According to r²SCAN, the Σ51 (117)[1-10] symmetric tilt grain boundary in fcc Au has a shortest gold-gold distance of 2.76 Å.